Calculated properties

Compound & Symmetry & Case & Functional & Remark & Result \\
\hline
gaseous MoCl4Br & - & name: bromotetrachloromolybdenum & CCSD(T)//ωB97X-D3(BJ) & not checked against measurements; a large triples correction & vertical ionization energy 9.06 eV \\
nickel & Fm$\bar{3}$m & suspended 0.48 nm diameter [100]-oriented nanowire, 6 atoms per repeat & r2SCAN on rescaled PBEsol geometries & - & largest atomic magnetic moment 0.91 μB; lowest atomic magnetic moment (negative if opposed to the largest) 0.81 μB; net sum of the atomic magnetic moments (per 6-atom cell) 5.26 μB \\
ordered Mg$_{0.25}$Zn$_{0.75}$Se & P$\bar{4}$3m & point defect W$_{Mg}$, an ordered alloy & r2SCAN with HSE06 band edges & spin-orbit coupling matters here, and is left out; less sure for a partly filled d or f shell; a charge may not be stable; an unsure finite-size correction; the host's gap may be too narrow & transition level above valence band (+3/+2) 0.01 eV; transition level below conduction band (+3/+2) 2.63 eV \\
reaction Ta(CH3NCH2)(N(CH3)2)4* → Ta(N(CH3)2)4* + CH3NCH2* on N-terminated ε-TaN(10-11) & - & - & RPBE//rev-vdW-DF2 & this method puts whole depositions too far uphill & reaction energy (each species adsorbed separately) -2.38 eV \\
silicon–silicon bond cleavage of SiH$_2$–SiH$_2$ in ring SiH$_2$(SiH$_2$)$_5$ by F⁻ in water, modelling amorphous silicon & - & 3 further explicit waters, etchant at 1 mol/L, associative path & PBE0-D3(BJ)/SMD//B3LYP-D4 & this method missed its lab check & Gibbs energy of the reactant complex relative to the separated reactants (25 °C) 30.7 kJ/mol; Gibbs energy of the first transition state relative to the separated reactants (Si-F forms, 25 °C) 59.1 kJ/mol; Gibbs energy of the first intermediate relative to the separated reactants (adduct, 25 °C) 55.0 kJ/mol; Gibbs energy of the second intermediate relative to the separated reactants (with the bond broken and a new group on the center, 25 °C) 96.4 kJ/mol; Gibbs energy of the third intermediate relative to the separated reactants (with the bond broken and a new group on the center, 25 °C) 93.3 kJ/mol; Gibbs energy of the fourth transition state relative to the separated reactants (H transfer, 25 °C) 101.1 kJ/mol \\
(Ba, Zr) co-substituted perovskite SrTiO$_3$ (2 Ba on Sr sites and 2 Zr on Ti sites per 8 formula units) & - & one quasi-random cell, stress-free, space group Cc & DFT (PBEsol) & not checked against measurements & lowest zone-center optical phonon (40-atom cell, no LO-TO splitting) 63 cm-1; highest zone-center optical phonon (40-atom cell, no LO-TO splitting) 820 cm-1 \\
Mn(C$_3$H$_2$O$_4$)(OH)(H$_2$O)$_3$⁻ (aq) & - & trigonal bipyramidal, sextet, ligand bound by 1 carboxyl O; ligand, in any protonation state: malonate & ωB97M-V/SMD//B3LYP-D4 with no outer waters & - & intrinsic atomic orbital charge on Mn 1.43 e; intrinsic atomic orbital charge on the malonate ligand -1.67 e; intrinsic atomic orbital charge on the hydroxide ligand -0.79 e; mean intrinsic atomic orbital charge per water ligand 0.01 e; intrinsic atomic orbital charge on the most positive H 0.428 e; spin population on Mn 4.78 \\
CuAu-ordered Ga$_{0.5}$Al$_{0.5}$As & P$\bar{4}$m2 & point defect Ba$_{Al}$, an ordered alloy & r2SCAN meta-GGA & - & unpaired electrons (charge 0) 1; unpaired electrons (charge -1) 0.0 \\